DFT results

When MgLaNi2P2 (P-3m1) (-1.5% biaxial strain in the (11-20) plane) is calculated with HSE06, the calculated band gap is 0.00 eV.